- Zr6MgN [P-1, triclinic], (010) surface: r²SCAN r2SCAN E_ads(H2O, molecular) -1.03 eV
- MgSiSb2 [I-42d], (101) surface: r2SCAN+rVV10 surface energy γ 0.71 J/m^2
- Ni3Fe5 [Cmmm, orthorhombic]: r²SCAN mass per unit volume 8.30 g/cc, decomposition energy ΔE_d (compound minus competing phases) 44 meV atom⁻¹, cohesive energy (E_coh) 4.69 eV per atom, total density of states (TDOS) at E_F 0.55 per eV per atom
- PtTi2Si2 [C2/m, monoclinic]: r²SCAN formation energy per atom -0.87 eV per atom
- lithium indium tungstate (LiInW2O8) [C2/c, monoclinic]: r²SCAN elongation ratio of the Wulff shape 1.391, particle flatness (Wulff model) 1.23, relative area of the most exposed facet family in the Wulff construction 32 %, surface energy weighted by Wulff facet area fractions 0.71 J/m^2, energy of formation for a particle 5 nanometres in size -2.219 eV per atom, sphericity of the Wulff shape 0.90
- Al7Ga8Ag16YTe32 [I-4, tetragonal]: HSEsol net magnetization 0.00 μB per atom
- Sn16In31CoSe16 [P2, monoclinic]: r2SCAN+rVV10 volume per atom 32.1 Å3/atom
- Mg2TeSe [R3m, rhombohedral], point defect Ge_Te: r2SCAN+rVV10, against HSE06's band edges donor ionization energy ΔE_D from the conduction band edge 2.04 eV, acceptor level position above E_v 1.79 eV, trap depth of the deepest defect level, relative to the nearest band edge 0.84 eV
- Cd2HgO3 [R-3m, rhombohedral]: the study of doping limits (r2SCAN, against HSE06's band edges) E_C − E_F at the n-type doping limit -1.44 eV, p-type Fermi-level pinning energy above the valence-band maximum 0.53 eV
- Nb2TaTe6 [C2/m, monoclinic]: r2SCAN+D4 net magnetization 0.00 μB per atom
- tetracalcium phosphate (Ca4O(PO4)2) [P2_1, monoclinic], point defect Ga_Ca: the study of a defect in HSE06 (with r2SCAN's lattice and size correction) E_C − E_D (HSE06) 2.35 eV, defect acceptor charge transition level (CTL) relative to E_V from the HSE06 hybrid functional 3.89 eV, distance of the deepest charge transition level from the closer band edge, calculated with HSE06 2.35 eV
- BiPd5Se2 [I4/mmm, tetragonal]: r²SCAN formation energy per atom -0.27 eV per atom
- Eu11Zn6Sb12 [C2/m], (20-1) surface: r²SCAN r2SCAN E_ads(NH3, molecular) -0.84 eV
- RuAl8Be8Si7N24 [P1, triclinic]: r²SCAN mass per unit volume 3.49 g/cc, decomposition energy ΔE_d (compound minus competing phases) 92 meV atom⁻¹, cohesive energy (E_coh) 5.75 eV per atom
- PdAu [Pmma], no spin: r²SCAN volume per atom 16.2 Å3/atom
- WC-type zirconium monotelluride: r²SCAN compression modulus 100 GPa